First-principles data

Q: What does MACE-MPA-0 (machine-learned potential) give for Ga2GeSiO7 [Cm]?
A: The minimum optical phonon frequency ω_min at the Γ point (imaginary modes negative) is -34.48 1/cm.

Task: estimate the DFT-r2SCAN result for WC-type NNb [P-6m2, no. 187] ([0001] axis strained uniaxially by -0.5%).
Answer: minimum optical phonon frequency ω_min at the Γ point (imaginary modes negative) 523.6 1/cm

Q: What does vdW-DF-C09 give for O3PbTi [P4mm, no. 99] (+3.6% equibiaxial strain in (001))?
A: The minimum optical phonon frequency ω_min at the Γ point (imaginary modes negative) is -209.8 1/cm.

Task: estimate the vdW-DF-C09 result for AgO4I [I-42m] (-0.5% biaxial strain in the (001) plane).
Answer: minimum optical phonon frequency ω_min at the Γ point (imaginary modes negative) 72.20 1/cm

Q: What does PET-OMat-S (machine-learned potential) give for K2TaNbO6 [P4/mmm] (+2.4% uniaxial strain along [001])?
A: The minimum optical phonon frequency ω_min at the Γ point (imaginary modes negative) is -266.7 1/cm.

Q: What does PET-MAD-S 1.6+D3(BJ) (machine-learned potential) give for Co2GeSi [P21, no. 4] ([001] axis strained uniaxially by +2.4%)?
A: The minimum optical phonon frequency ω_min at the Γ point (imaginary modes negative) is 117.8 1/cm.

Task: estimate the MACE-MPA-0 (machine-learned potential) result for AlAu [Fd-3m, no. 227].
Answer: minimum optical phonon frequency ω_min at the Γ point (imaginary modes negative) 72.32 1/cm

Task: estimate the DFT-PBEsol result for FLuTe [R-3m, no. 166].
Answer: minimum optical phonon frequency ω_min at the Γ point (imaginary modes negative) 26.25 1/cm

Task: estimate the GFN1-xTB (tight binding) result for CSi3 [R3m, no. 160] ([0001] axis strained uniaxially by -2%) (remark: doubtful: it relaxed to a cell whose proportions differ from the given one's by over 8%).
Answer: minimum optical phonon frequency ω_min at the Γ point (imaginary modes negative) 126.2 1/cm

Q: What does DFT-PBE give for rutile F2Mg [P42/mnm, no. 136] ([110] axis strained uniaxially by -0.8%)?
A: The minimum optical phonon frequency ω_min at the Γ point (imaginary modes negative) is 88.77 1/cm, the average electronic part of the relative permittivity is 1.973 and the n_avg (long-wavelength limit, mean over directions) is 1.405.
In experiments on unstrained F2Mg (P42/mnm), the refractive index is 1.38 (at 500 nm). In experiments on unstrained F2Mg (rutile, P42/mnm), the electronic permittivity is 1.91.

Q: What does PET-MAD-S 1.6 (machine-learned potential) give for CN3VW3 [P3m1, no. 156]?
A: The minimum optical phonon frequency ω_min at the Γ point (imaginary modes negative) is 75.29 1/cm.

Q: What does PET-OMAD-S (machine-learned potential) give for AgInBi2 [Immm]?
A: The minimum optical phonon frequency ω_min at the Γ point (imaginary modes negative) is 16.18 1/cm.

Q: What does DFT-PBE give for GeO8SiZr2 [Cmm2, no. 35] (constrained to the Zr2TiSiO8 lattice)?
A: The minimum optical phonon frequency ω_min at the Γ point (imaginary modes negative) is 42.16 1/cm, the average electronic part of the relative permittivity is 4.845 and the n_avg (long-wavelength limit, mean over directions) is 2.201.

Q: What does PET-MAD-S 1.6 (machine-learned potential) give for smithsonite (CO3Zn) [R-3c, no. 167]?
A: The minimum optical phonon frequency ω_min at the Γ point (imaginary modes negative) is 144.0 1/cm.

Task: estimate the DFT-PBEsol result for CoCuNi [I4mm, no. 107].
Answer: minimum optical phonon frequency ω_min at the Γ point (imaginary modes negative) 166.7 1/cm

Q: What does PBE+D3(BJ) give for O3SnZn [R32, no. 155]?
A: The minimum optical phonon frequency ω_min at the Γ point (imaginary modes negative) is 90.52 1/cm.